1. HfSe2, sheet: PET-OMAD-S (machine-learned potential) (remark: without LO-TO splitting) ω<sub>max</sub>(Γ) 219 cm⁻¹